a bilayer of α-In2Se3-type In2Te3 (fourfold side down) on α-In2Se3-type In2Te3 (fourfold side up) in AcBbA CbBaC stacking (sites labeled bottom to top, uppercase for anions and lowercase for cations) was studied in LDA (remark: not checked against measurements), where its vacuum-aligned VBM (upper-side vacuum) equals -5.609 eV and its conduction band edge with respect to the vacuum level above the slab equals -5.197 eV.

Within r²SCAN on HSE06 geometries, Se on O's site in monoclinic HfO2 (space group P21/c) (charge +3, spin 1/2, on the O site with 3 Hf at a mean 2.08 Å, about C1 symmetry, nucleus: O with 3 Hf at 2.07 to 2.16 Å, 2.53 Å from the atom with the most spin) (remark: this charge is never the stable one) is found to have a nuclear quadrupole coupling constant of ¹⁷O of 1.55 MHz and a net unpaired spin inside the atomic Voronoi polyhedron of 0.117 electrons.

Within LAK on r²SCAN geometries, F-43m InSb containing 2.3×10²⁰ cm⁻³ of Ge_In defects (1.56% of In sites) (periodic impurity array (q = 0), undoped r2SCAN+rVV10 latt. params., w/o SOC) (remark: not checked against measurements; its carriers are neither clearly free nor bound) is found to have an energy shift of the top of the valence band on doping, with the cores of the host atoms lined up of -0.015 eV, an unfolded weight at the valence band edge E_v of 99 % and a Ge share of the VB edge of 0.2 %.

Al on Zn's site next to Sn on Zn's site in wurtzite ZnO (space group P63mc) (charge +1, Cs symmetry, local vibrational mode: the 7th highest of 7, in a phonon gap) was studied in r²SCAN (remark: its lab check passed, but had no case like this; the structure may be metastable in r2SCAN), where its harmonic wavenumber shift Δν for ¹⁸O-for-¹⁶O substitution at one oxygen atom 1.79 Å from the defect's aluminum equals -3.6 cm-1.

the GeH(GeH3)2-GeH3 germanium cluster model with its Ge-Ge bond oxidized by H2O2 and F⁻ in aqueous solution (3 extra waters included explicitly, relative to the preassociated etchant at 1 M, single-step oxidation path) was studied in PBE0-D3(BJ)/SMD//B3LYP-D4 (remark: this method missed its lab check), where its Gibbs free energy of the reactant complex relative to the separated reactants at 25 °C equals 17.9 kJ mol⁻¹, its transition-state Gibbs free energy relative to separated reactants, formation of 2 Ge-O bonds with Ge-Ge and O-O cleavage and H transfer at 25 °C equals 152.7 kJ mol⁻¹ and its G_rel of the product complex (25 °C, reference: infinitely separated reactants) equals -296.3 kJ mol⁻¹.

cyclo[CH(SiI3)CHCHCHCH] adsorbed on Co/Si-terminated CoSi2(110) was studied in optB88-vdW//rev-vdW-DF2 (remark: the same calculation in rev-vdW-DF2 missed its lab check on binding energies), where its free energy of adsorption with harmonic vibrational contributions at 200 °C and 10 Pa equals -0.07 eV, its free energy of adsorption with harmonic vibrational contributions at 300 °C and 10 Pa equals 0.27 eV and its free energy of adsorption with harmonic vibrational contributions at 400 °C and 10 Pa equals 0.61 eV.

Within r²SCAN, Pt on Si's site next to interstitial Na in diamond cubic Si (space group Fd-3m) (charge +1) (remark: such values missed their lab check; the ground state's spin is unsure; one k-point can split like atoms by about 0.3 eV; the frozen core may make Si's shifts 10 to 20% too large) is found to have an initial-state Si 2p core-level binding-energy shift relative to the perfect crystal (single atom 2.1 Å from the defect center, lower value of the 2 inequivalent sites at that distance) of -0.10 eV, an initial-state Si 2p core-level binding energy shift relative to the pristine crystal for an atom 2.1 Å from the defect center (higher value of 2 inequivalent site types at that distance) of 0.66 eV, a silicon 2p initial-state chemical shift in binding energy, referenced to the perfect lattice and averaged over the 2 atoms in the lower-valued of 2 distinct sets lying 3.1 Å from the centre of the defect of 0.30 eV, a mean Si 2p BE shift vs. defect-free bulk in the initial-state approximation (2 atoms 3.1 Å from the defect centre, higher-valued of 2 groups at this distance) of 0.47 eV, an initial-state Si 2p BE shift vs. the perfect crystal (avg. of 2 atoms, 3.3 Å from defect center) of 0.55 eV and an initial-state Si 2p BE shift vs. the perfect crystal (avg. of 2 atoms, 3.5 Å from defect center) of 0.51 eV.

Sr,W co-doped antipolar orthorhombic Pbca Hf0.5Zr0.5O2 with 6.25% Sr and 6.25% W on the cation sites (relaxed lattice parameters and positions (zero stress), one Hf14Zr14Sr2W2O64 SQS, no configurational averaging) was studied in r²SCAN (remark: not checked against measurements), where its calculated band gap E_g (counting any defect levels) equals 2.76 eV.

O_i near the a-Al2O3/a-In3GaZn2O8 interface (site 6.2 Å deep on the a-In3GaZn2O8 side of interface 2, coordination 1 In + 2 O for q = +2, 2 In + 1 Zn for q = -2) was studied in HSE06 (remark: one site in one model; this method missed its lab check), where its Fermi-contact term A_iso for O-17, atom of highest spin density, q = +1 equals -55.5 MHz.

A surface Cu atom (bonded to H and 11 Cu; 1.0 Å below the adsorbate-free surface's top heavy atom) beside the adsorbed product of the step N2H4 → NHNH2* + H* (N2H4 dissociates at a bond to H) on bare Cu(110) (coverage 0.93 per nm²) was studied in PBEsol ΔSCF on r²SCAN+rVV10 geometries (remark: the product may have lower forms), where its binding energy of the Cu 2p3/2 photoemission line (zero at the Fermi level, calibrated using one measured line) equals 932.73 eV and its E_B(Cu 2p3/2) − E_B(substrate Cu 2p3/2) equals -0.08 eV.

Within HSE06, a substitutional titanium impurity at the silicon site next to a substitutional aluminum impurity at the silicon site in beta-trisilicon tetranitride (charge 0, spin 1/2, about C1 symmetry, nucleus: Si with 4 N at 1.72 to 1.77 Å, 1.77 Å from the atom with the most spin, the higher in isotropic coupling's size of 2 such) (remark: the isotropic part lacks core polarization) is found to have a ²⁹Si Fermi contact term of 25.3 MHz and a b(²⁹Si) (A∥ = a + 2b) of 0.17 MHz.

An O atom (neighbours Zn at 1.98 Å (which has 5 O), In at 2.13 Å (6 O), In at 2.20 Å (4 O), In at 2.23 Å (6 O); 3.9 Å from the defect) at an O vacancy holding one H (charge -1; as H on metal; the missing O was bonded to 4 In; nearest metals In at 1.8 Å, In at 1.9 Å, In at 2.1 Å, In at 2.8 Å and Ga at 3.7 Å) in amorphous mixed oxide of indium, gallium and zinc in the atomic proportions 5:1:3 was studied in HSE06 ΔSCF on r²SCAN geometries (remark: not checked against measurements; a learned potential made the glass; it may ionize in a larger cell; metals trap two of the electrons, and in HSE06 such forms are almost never as stable as charge +1; without the cell's charged background, about 0.2 eV higher per unit of positive charge), where its ΔE_B(O 1s) with respect to the pristine-film O average equals -0.38 eV.

Within LC-ωPBE-D3(BJ)/SMD//B3LYP-D4, the aqueous cleavage of the Si-Si bond of Si(OH)2-Si on an edge of a ten-atom cage cut from silicon and capped with H, as on a (100) face (a cluster model of silicon) by NH2O⁻ (3 further explicit waters, etchant at 1 mol/L, associative path) (remark: this method missed its lab check) is found to have a maximum Gibbs energy rise from the reactants or any minimum to a later transition state at 25 °C of 48.6 kJ mol⁻¹ and a common logarithm of the transition-state theory (TST) rate per bond per second in 1 molar etchant at 25 °C of 4.3.

Within r²SCAN on r²SCAN+rVV10 geometries, an O atom (in C9H21O3Ti; bonded to C and Ti; one of 3 alike) of the adsorbed product of the step O-H* + Ti(OiPr)4 → O-Ti(OiPr)3* + iPrOH on dimerized Ge(100) (2×1) fully covered by OH/H pairs, one per dimer, with the OH groups in line along one side of the row (surface coverage 0.78 nm⁻²) (remark: the product may have lower forms) is found to have a Bader atomic charge q(O) in the electronic ground state of -1.17 e, an O Bader charge (core-hole state, incl. hole charge) of -0.70 e, a core-hole-induced increase in the adsorbate's Bader electron count (overestimates CT) of 0.18 and a range of initial-state O 1s core-level shifts among like atoms (max − min) of 0.12 eV.

Within PBEsol ΔSCF on r²SCAN geometries, a substitutional tungsten impurity at the hafnium site next to a substitutional silicon impurity at the hafnium site in HfZrO4 (hafnium zirconate) (space group Pc) (polar orthorhombic phase, Hf and Zr in alternate (001) planes, charge +2, atom: O with 1 W at 1.85 Å, 2 Zr at 2.10 to 2.20 Å and 1 O at 2.39 Å, 1.9 Å from the defect) (remark: such values missed their lab check) is found to have an O 1s XPS chemical shift vs. the equivalent site in the defect-free crystal of 0.55 eV and an O 1s core-level binding energy shift relative to the average over O sites in the perfect crystal of 0.78 eV.

Within r²SCAN-D4//ωB97X-D3(BJ), the entrance-channel complex of the gas-phase W(CO)5 + PH3 → WH(PH2)(CO)5 oxidative addition (multiplicity: singlet) (remark: not checked against measurements) is found to have a relative enthalpy ΔH at 298 K (isolated reactants taken as zero) of -154.0 kJ mol⁻¹.